Simulation summary

| crystal | space group | theory | magnetization M [Bohr magnetons per atom] |
|---|---|---|---|
| monoclinic Ba3InN | C2/m | r2SCAN meta-GGA | 0.00 |
| hexagonal Sc3NiAl3Si2 | P-62m | r2SCAN meta-GGA | 0.00 |